First-principles data

PBEsol predicts that Mg₇CdS₆Se₂ (P3m1) (+3% (0001) biaxial strain, out-of-plane dimension fixed) has a hole conductivity effective mass (directional harmonic mean) of 0.662 m₀, a strain energy of 15.73 meV per atom and an average in-plane stress (σxx + σyy)/2 (tensile > 0) of 3.430 GPa.

r²SCAN predicts that hexagonal GeO₂ (+1.5% axial strain along [1-100] at fixed cross-section) (remark: doubtful) has a hole conductivity effective mass (directional harmonic mean) of 5.079 m₀.

LDA gives Al₂BeSiN₄ (I-42m) (remark: doubtful) a hole conductivity effective mass (directional harmonic mean) of 0.727 m₀.

HSE06 predicts that V₂OH₂F₂ (C2/c) (remark: doubtful) has a hole conductivity effective mass (directional harmonic mean) of 4.361 m₀.

PBEsol gives BeAs₂ (C2/c) (external pressure of 4 GPa) (remark: doubtful: the gap is so narrow that the bands may be inverted) a hole conductivity effective mass (directional harmonic mean) of 0.152 m₀.

mTASK predicts that C₁₄H₄S₁₂ (P-1) (ε_biax = -2% in the (001) plane) (remark: doubtful) has a hole conductivity effective mass (directional harmonic mean) of 2.279 m₀.

rVV10 predicts that C₁₀H₁₄O₄Pt (P-1) (external pressure of 1.5 GPa) (remark: doubtful) has a hole conductivity effective mass (directional harmonic mean) of 1.831 m₀.

r²SCAN predicts that B₅SbAs₄ (R3m) has a hole conductivity effective mass (directional harmonic mean) of 0.263 m₀.

rev-vdW-DF2 predicts that ZrIn₂Br₆ (R-3) (remark: doubtful) has a hole conductivity effective mass (directional harmonic mean) of 0.763 m₀.

PBEsol gives SrS₃ (Aea2) (+2.4% (001) biaxial strain, out-of-plane dimension fixed) a hole conductivity effective mass (directional harmonic mean) of 0.683 m₀, a strain energy of 6.646 meV per atom and an average in-plane stress (σxx + σyy)/2 (tensile > 0) of 1.761 GPa.

rVV10 predicts that P₄S₉ (P2₁/c) (+2% axial strain along [100] at fixed cross-section) has a hole conductivity effective mass (directional harmonic mean) of 2.880 m₀, a strain energy of 0.557 meV per atom and a σ (uniaxial, tension positive) of 0.333 GPa.

HSE06+D3 gives CS₂ (P4₂/mnm) (remark: doubtful) a hole conductivity effective mass (directional harmonic mean) of 1.114 m₀.

rev-vdW-DF2 gives montroydite (HgO) (-1.5% axial strain in the [100] direction) (remark: doubtful) a hole conductivity effective mass (directional harmonic mean) of 1.281 m₀.

rSCAN gives NbRb₃SeTe₃ (R3m) a hole conductivity effective mass (directional harmonic mean) of 0.880 m₀.

optB88-vdW gives SnCdK₂Br₆ (R3) a hole conductivity effective mass (directional harmonic mean) of 0.840 m₀.

GFN1-xTB (tight binding) gives Cu4I3Cl (P-43m) (-1% biaxial strain in the (001) plane) a hole conductivity effective mass (directional harmonic mean) of 1.080 m₀, a strain energy of 0.834 meV per atom and an average in-plane stress (σxx + σyy)/2 (tensile > 0) of -0.488 GPa.